hexagonal Co6RhPt (space group P-6m2)
functional: DFT (r2SCAN)
absolute local spin moment on Co including SOC: 2.03 μB
absolute local spin moment on Rh including SOC: 0.79 μB
absolute local spin moment on Pt including SOC: 0.38 μB
net spin moment with SOC: 12.44 μB per formula unit

monoclinic K3PrNd2S6 (space group C2/m)
functional: r2SCAN+rVV10 shifted to the HSE06 gap
zero-frequency electronic refractive index: 2.17
high-frequency dielectric constant: 4.72
RI at 589 nm: 2.28
long-wavelength birefringence: 0.120
birefringence value (Δn) at λ = 589 nm: 0.152
Abbe number Vd: 13

trigonal CsNpSeS (space group P-3m1)
functional: r2SCAN+rVV10
principal EFG component Vzz at the Cs site: -14.7 ×10²¹ V/m²
(Vxx − Vyy)/Vzz at the Cs site: 0.00
Cs NQCC (absolute value): 1.22 MHz
highest nuclear quadrupole resonance frequency of cesium: 0.261 MHz
principal EFG component Vzz at the Se site: 2.13 ×10²¹ V/m²
(Vxx − Vyy)/Vzz at the Se site: 0.00

monoclinic NiTeSe (space group Cm)
functional: r2SCAN+rVV10
daylight transmittance of a 10 nm film: 24 %
spectral extent of optical hyperbolicity: 0.00 eV
avg. Im ε_inter for λ from 800 to 2500 nm: 37

AcRhTeO6 (space group P312)
functional: DFT (r2SCAN)
energy separation ΔE to the next valence band: 0.02 eV

monoclinic FeRhAs4 (space group P2/m)
functional: DFT (r2SCAN)
Fe 3d orbital occupancy per atom: 7.0
centre of gravity of the occupied Fe 3d states with respect to the Fermi energy: -1.95 eV
Rh 4d orbital occupancy per atom: 8.2
centre of gravity of the occupied Rh 4d states with respect to the Fermi energy: -3.21 eV
As 4s orbital occupancy per atom: 1.7
centre of gravity of the occupied As 4s states with respect to the Fermi energy: -11.26 eV

triclinic NaBr7 (space group P-1)
functional: r2SCAN+rVV10
volume: 32 Å^3/atom

rhombohedral CoTcF6 (space group R-3)
functional: r2SCAN+U
net magnetization: 0.0 Bohr magnetons per atom